Computed values

## Zn2TeSe (P-4m2), Li on Zn's site
the study of a defect (r²SCAN+rVV10, against HSE06's band edges) results
defect's formation energy in mid-gap, under the growth that favours it: 0.05 eV

## MnPtBe₂ intermetallic (Fm3̄m, No. 225)
r2SCAN results
volume: 11.0 Å³ per atom